Simulation summary

| Crystal | Symmetry | Functional | Remark | Result | experimental value |
|---|---|---|---|---|---|
| Sr<sub>9</sub>Pb<sub>3</sub>O<sub>2</sub> | P-3m1, No. 164 | DFT-r2SCAN | - | calculated min. direct gap 0.24 eV | - |
| MoSe<sub>2</sub> | P6<sub>3</sub>/mmc, No. 194 | HSE06+D3 | - | calculated min. direct gap 2.06 eV; calculated E<sub>gap</sub> with SO coupling 1.20 eV; D<sub>calc</sub> 7.38 g/cm³; energy above the lowest-energy combination of other phases 13 meV per atom | smallest direct gap = 1.69 eV (2H, single crystal, 77 K, A exciton series limit, E perpendicular to c, exciton absorption series), band gap = 1.1 eV (2H, indirect, bulk), density = 6.9 g/cm³ (2H) |
| InGa2N3 | Cmc21 | DFT-HSE06 | - | calculated min. direct gap 2.16 eV | - |
| farringtonite-type Co3(PO4)2 | P21/c | DFT-HSE06 | - | calculated min. direct gap 4.74 eV; D<sub>calc</sub> 3.77 g/cm³; energy above the lowest-energy combination of other phases -64 meV per atom | density = 3.8 g/cm³ (monoclinic) |
| CdAlSbS | R3m, No. 160 | DFT-HSE06 | - | calculated min. direct gap 1.03 eV; calculated E<sub>gap</sub> with SO coupling 0.82 eV | - |
| MgHgO2 | R-3m | r2SCANh | - | calculated min. direct gap 3.60 eV; D<sub>calc</sub> 8.05 g/cm³; energy above the lowest-energy combination of other phases 8 meV per atom | - |
| beta-LaSc<sub>3</sub>(BO<sub>3</sub>)<sub>4</sub> | R32, No. 155 | DFT-HSE06 | - | calculated min. direct gap 6.50 eV; D<sub>calc</sub> 3.80 g/cm³; energy above the lowest-energy combination of other phases -11 meV per atom | LaSc3(BO3)4 (phase not stated): density = 3.8 g/cm³ (single crystal) |
| NaHf2N3 | Cmcm | DFT-HSE06 | - | calculated min. direct gap 1.62 eV; calculated E<sub>gap</sub> with SO coupling 1.60 eV | - |
| SmTiO3 | Pnma | r2SCAN+U | 4f levels left out | calculated min. direct gap 1.11 eV | - |
| BeGeP<sub>2</sub> | I-42d, No. 122 | DFT-HSE06 | - | calculated min. direct gap 1.90 eV | - |
| Ca<sub>5</sub>Si<sub>2</sub>N<sub>6</sub> | C2/m, No. 12 | DFT-HSE06 | - | calculated min. direct gap 3.77 eV; D<sub>calc</sub> 3.08 g/cm³; energy above the lowest-energy combination of other phases -33 meV per atom | - |
| CaGe(PO<sub>4</sub>)<sub>2</sub> | C2/c, No. 15 | DFT-HSE06 | - | calculated min. direct gap 6.67 eV; calculated E<sub>gap</sub> with SO coupling 6.44 eV | - |